DFT results

## ruthenium iridium oxide RuIr3O8 (R-3)
vdW-DF2 results
formation energy: -1.15 eV/atom

## LaLuAl2O6 (P4/mmm)
PBEsol results
formation energy: -3.33 eV/atom

## lithium indium telluride (P3m1)
PBEsol results
formation energy: -0.51 eV/atom

## CSi5N8 (R-3m)
MACE-MPA-0 (machine-learned potential) results
formation energy: -0.37 eV/atom

## titanium platinum silicide Ti5Pt3Si8 (Pm)
PET-OMAD-S (machine-learned potential) results
formation energy: -0.68 eV/atom

## scandium aluminum gallium oxide ScAlGa2O6 (Cm)
PBEsol results
formation energy: -2.56 eV/atom

## Zn3PSb (Pmm2)
PET-MAD-S 1.6 (machine-learned potential) results
formation energy: -0.09 eV/atom

## B2 LaHg
MS2 results
remark: doubtful: it includes the strain energy of another functional's geometry
formation energy: -0.57 eV/atom

## rocksalt silicon carbide
r2SCAN+rVV10 results
remark: doubtful: it includes the strain energy of another functional's geometry
formation energy: 0.45 eV/atom
expt.: SiC (cubic, beta, F-43m): formation enthalpy = -65.3 kJ/mol (298.15 K)

## Hf2ZrSi3O12 (P1)
PBE results
remark: doubtful: it includes the strain energy of another functional's geometry
formation energy: -3.08 eV/atom

## Co2NCl (P3m1)
AM05 results
formation energy: -0.07 eV/atom

## In3Al3P2As4 (Cm)
PET-OMat-S (machine-learned potential) results
formation energy: -0.35 eV/atom